Calculated properties

isolated Zn(ads) at step B (triangular microfacet) of Cu(111) was studied in transition-state theory on RPBE with r2SCAN+rVV10's prefactor (remark: the same calculation in r2SCAN+rVV10 missed its lab check on barriers), where its step-edge diffusion hop rate per path along the lower side of the step at 25 °C equals 2e+08 s⁻¹, its step-edge diffusion hop rate per path along the lower side of the step at 100 °C equals 1.3e+09 s⁻¹, its step-edge diffusion hop rate per path along the lower side of the step at 250 °C equals 1.1e+10 s⁻¹ and its step-edge diffusion hop rate per path along the lower side of the step at 400 °C equals 3.6e+10 s⁻¹. Within HSE06 on r2SCAN geometries, GaAlAs2 (P-4m2) doped with silicon to 6.8×10²⁰ cm⁻³ (6.25% of the aluminum sites) (ordered alloy supercell, periodic charge-neutral doping, pristine r2SCAN lattice constants, SOC not included) (remark: this method missed its lab check) is found to have a calculated electron-induced band gap change in the pristine host (jellium model, equal carrier density) of -0.018 eV. The band of the skeletal bend at CH bonded to two C and two Mo (mixed with the bend of CH bonded to two C and two Mo; the higher in wavenumber of 2 such; one mode per cell) at the reacting site before the step C5H5* → C5H4* + H* (earlier: Cp is adsorbed alone) on bare (110)-oriented Mo (computational cell 1.1 nm² in area) was studied in GGA-PBEsol (remark: such values missed their lab check in r2SCAN+rVV10), where its ν̃_harm equals 696 cm-1. An N atom (bonded to 2 C and Zr, and to Ta of the surface; N-C 1.47 to 1.48 Å, N-Zr 2.18 Å, N-surface Ta 2.34 Å) of intact adsorbed Zr(NEtMe)4 on clean, distorted cubic TaN(100) surface (surface coverage 0.65 nm⁻²) was studied in r2SCAN+rVV10 (remark: the thin slab distorts; the surface is metastable, as it has a lower form), where its height z (z = 0 at the top heavy atom of the adsorbate-free surface) equals 1.7 Å. Within r2SCAN molecular dynamics, one impact of a neutral 15 eV Ar atom on Si-CH3-capped amorphous SiO2 with 4.1 groups per nm² (normal incidence, trajectory passing 0.98 Å from a H atom 1.2 Å above the top and 1.54 Å from a H atom 1.4 Å above the top, slab at 0 K, depth measured down from the host's highest atom, negative above it) (remark: the total energy wasn't well conserved; one trajectory, not a mean; a learned potential made the glass) is found to have a kinetic energy of the projectile at t = 1.3 fs of 15.00 eV, a kinetic energy of the projectile at t = 8.8 fs of 14.77 eV, a kinetic energy of the projectile at t = 16.3 fs of 13.54 eV, a kinetic energy of the projectile at t = 25.3 fs of 10.05 eV, a kinetic energy of the projectile at t = 31.3 fs of 7.65 eV and a kinetic energy of the projectile at t = 35.8 fs of 6.05 eV. Within rev-vdW-DF2, the reaction CH3CH* → CH3C* + H* on Al-terminated NiAl(100) (remark: not checked against measurements) is found to have a reaction energy for separately adsorbed reactants and products of 0.08 eV. tetragonal (P42/nmc) ZrO2 with La on 9.38% of the cation sites and V on 9.38% of the cation sites (stress-free, one quasi-random Zr26La3V3O64 cell) was studied in GGA-PBEsol (remark: the same calculation in r2SCAN+rVV10 missed its lab check; the tetragonal cell is distorted, and is tetragonal only on average), where its average clamped static dielectric constant equals 36.7, its smallest principal component of the clamped static dielectric tensor equals 26.7, its intermediate principal static dielectric constant at constant strain equals 37.6 and its largest principal static ε_r at constant strain equals 45.7. aqueous HF2⁻ etching of the Si–Si bond in SiH2(NH2)-SiH3, a cluster model of Si-rich nitride (3 extra explicit H2O, [etchant] = 1 M, associative pathway) was studied in B3LYP-D4/C-PCM (remark: this method missed its lab check), where its G(top) − G(bottom) at 25 °C for the two points that set the ωB97M-V barrier equals 40.7 kJ/mol. Within ωB97X-D3(BJ), the addition reaction WOF4 + HCOOH → W(HCOO)(OH)F4 in the gas phase (remark: a species has a lower isomer) is found to have a Hirshfeld (stockholder) charge of tungsten in the product of 0.94 e. Within r2SCAN on HSE06 geometries, the complex formed by H at an interstitial site and a Ti substitutional on Si in 4H-silicon carbide (4H polytype, charge 0, spin 1/2, on the quasi-cubic site of Si, about Cs symmetry, nucleus: Si with 4 C at 1.88 to 1.91 Å, 3.39 Å from the atom with the most spin) (remark: this charge is never the stable one; the isotropic part lacks core polarization) is found to have a ²⁹Si isotropic hyperfine coupling constant of -16.2 MHz and a b(²⁹Si) (A∥ = a + 2b) of -1.12 MHz. An O atom (bonded to 3 Ga; 3.10 Å from the defect) at interstitial H (charge +1; as a hydroxyl; nearest metals Ga at 2.3 Å, Ga at 2.5 Å, In at 2.7 Å, In at 2.8 Å and Ga at 3.3 Å) in amorphous InGaO_x (In/Ga = 1/1) was studied in HSE06 on r2SCAN geometries (remark: such values missed their lab check; a learned potential made the glass; includes a lasting rearrangement of the glass), where its ¹⁷O quadrupole coupling constant (C_Q) equals 5.34 MHz. An ordered monolayer of the alcohol C10H5F17O (R-OH → RO* + H*, R = 1H,1H,2H,2H-perfluorodecyl, H* on a surface anion) on clean h-La2O3(0001) surface (2.99 molecules/nm², 2 per cell) was studied in rev-vdW-DF2 (remark: this kind of calculation missed its lab check; such changes were mostly too negative; includes a rearrangement of the surface), where its coating-induced vacuum level shift without band bending equals -0.48 eV. An unsupported (001) film with a thickness of 0.57 nm, made of tetragonal tantalum phosphide (space group I41md, tetragonal) (4-atomic-layer asymmetric slab, ordered N adsorption on the Ta-terminated top side at 9 × 10¹⁴ atoms/cm², 300 K, conduction along the high-conductance in-plane <100> axis) was studied in r²SCAN (remark: not checked against measurements), where its ballistic Landauer conductance per width equals 6.47 G₀/nm, its Sharvin conductance per unit area equals 0.879 ×10¹⁵ S/m², its ballistic conductance per area normalized to the bulk value equals 17.2 and its conductivity ratio σ/σ_bulk assuming equal, constant relaxation times equals 12.0. polar orthorhombic (Pca21) Hf0.5Zr0.5O2 with Sr on 3.12% of the cation sites and compensating vacancies on 1.56% of the O sites ((001) film at -1% biaxial strain, one quasi-random Zr16Hf15SrO63 cell, uniform polarization reversal with oxygen crossing the cation planes, through Pbcm) was studied in r2SCAN+rVV10 (remark: this method missed its lab check; real films switch at far lower fields), where its intrinsic coercive field from the maximum slope of the switching path, forward equals 17.8 MV/cm and its intrinsic coercive field from the maximum slope of the switching path, backward equals 18.4 MV/cm. Within rev-vdW-DF2//r2SCAN+rVV10, the reaction N-H* + GeMe4 → N-GeMe3* + CH4 (first ligand exchange) on β-Si3N4(0001) with 6.0 NH2 and 6.0 NH per nm² (1.50 nm² cell) (remark: r2SCAN+rVV10 missed its lab check on barriers) is found to have an activation energy E_a measured from the adsorbed state of 2.44 eV, a transition-state energy relative to the separated reactants of 2.06 eV, a reverse activation energy relative to the adsorbed products of 2.74 eV and an overall E_a (max. rise from any state to a later state, incl. desorption) of 2.44 eV. An O atom (bonded to 3 Ga; 2.76 Å from the defect) (the lower in coupling of 2 such) at an O vacancy holding one H (charge -1; as H on metal; the missing O was bonded to 3 Ga; nearest metals Ga at 1.6 Å, Ga at 2.1 Å, Ga at 2.2 Å, Zn at 3.2 Å and Ga at 3.6 Å) in amorphous GaZnO_x (Ga/Zn = 5/1) was studied in HSE06 on r2SCAN geometries (remark: such values missed their lab check; a learned potential made the glass; metals trap two of the electrons), where its ¹⁷O quadrupole coupling constant (C_Q) equals 6.05 MHz. Within r2SCAN ΔSCF on r2SCAN+rVV10 geometries, an S atom (bonded to 2 H, and to Si of the surface) of intact adsorbed H2S on adsorbate-free (100) surface of Si0.5Ge0.5 with p(2×2)-ordered tilted dimers (surface coverage 0.82 nm⁻²) (remark: its lab check passed, but had no case like this; one random arrangement of the alloy; at best metastable, as a reacted form is lower) is found to have a binding energy E_b of the sulfur 2p3/2 level with respect to the vacuum level of the surface without adsorbates (calibrated to one measured line) of 169.34 eV. Within r2SCAN with semicore states, a Zn atom (bonded to 4 O at 1.89 to 1.96 Å) in amorphous InGaZnO_x (In/Ga/Zn molar ratio 10/1/1) (defect-free quenched configuration #6) (remark: such values missed their lab check; a learned potential made the glass; the sign means little, as η is near 1) is found to have a ⁶⁷Zn quadrupolar coupling constant C_Q of 20.3 MHz. Within r2SCAN with HSE06 band edges, interstitial Au in Zn2SnO4 (space group P4122) (in the growth that favours it most, with chemical potentials relative to the elements of 0 eV for Au) (remark: a lower state may be missing; the guest may have taken a host atom's site; an unsure finite-size correction; not checked against measurements) is found to have a defect formation energy at the valence band maximum (q = +5) of -1.71 eV, a defect formation energy at the valence band maximum (q = +4) of -1.44 eV and a defect formation energy at the valence band maximum (q = +3) of -0.55 eV. Within HSE06 on r2SCAN geometries, an O atom (bonded to 3 Ga; 3.16 Å from the defect) at an O vacancy (charge 0; the missing O was bonded to 3 Ga; nearest metals Ga at 1.7 Å, Ga at 2.2 Å, Ga at 2.2 Å, Ga at 3.4 Å and Ga at 3.5 Å) in amorphous In-Ga oxide (In:Ga = 1:5) (remark: such values missed their lab check; a learned potential made the glass; includes a lasting rearrangement of the glass) is found to have a ¹⁷O quadrupole coupling constant (C_Q) of 5.60 MHz. Within a mean-field microkinetic model on rev-vdW-DF2 (worse than guessing on published processes), Ir-on-Ir(100) thermal ALD (Ir(hfac)(CO)2 → H2) (doses: 10 Pa for 2 s then 100 Pa for 10 s, with 5 s purges, hfac: hexafluoroacetylacetonate) (remark: this model missed its lab check; the model has no sink for the precursor's carbon, so any that stays limits growth; no growth of Ir; that may be false, as this functional puts deposition too far uphill) is found to have a net areal density of Ir atoms added per cycle at 200 °C of 0.057 atoms/nm². the reaction 9 Cu(P(CH3)3)(acac)(g) + 13 Al(C2H5)3(g) → Cu9Al4(s) + 9 Al(C2H5)2(acac)(g) + 9 P(CH3)3(g) + 21 C2H4(g) + 21/2 H2(g) (acac: acetylacetonate) was studied in ωB97M(2) with measured sublimation enthalpies and rev-vdW-DF2's formation energy of the solid (remark: the same calculation in ωB97M-V missed its lab check), where its 298 K reaction enthalpy equals -3.71 eV. Within r²SCAN, vanadium interstitial migration in orthorhombic titanium disilicide (space group Cmcm, orthorhombic) (b > c > a) is found to have a Bader charge of V in the lowest-energy configuration of 0.22 e, a local magnetic moment on V in the most stable configuration of 0 μB, a relaxation volume Ω_rel of the lowest-energy state of 25.8 Å^3, a minimum V-Si distance in the ground state of 2.21 Å and a minimum V-Ti distance in the ground state of 2.59 Å. Within ωB97M-V/SMD//B3LYP-D4, HF attack on a MoO2(OH)-OMoO2OH cluster representing MoO3 with Mo–O bond rupture in aqueous medium (with 6 extra explicit water molecules and 1 M etchant, route where the new group first attaches to the metal) (remark: this method missed its lab check; the metal has fewer neighbors than in many solids, so may react far more easily than its film; the metal may hold too few waters; ωB97M-V's barriers on metals are below measured ones; forms with a further bridge, which can be much lower, were left out) is found to have a gas-phase electronic energy term in the Gibbs free energy barrier ΔG‡ at 25 °C of 15.0 kJ/mol, a ΔΔG‡_solv (continuum model, 25 °C) of 41.0 kJ/mol, a ZPE correction to the activation free energy at 25 °C of -6.2 kJ/mol, a thermal correction to ΔH‡ at 25 °C (ZPE not included) of -3.1 kJ/mol and an entropic contribution (−TΔS‡) to the Gibbs free energy of activation at 25 °C of 4.4 kJ/mol.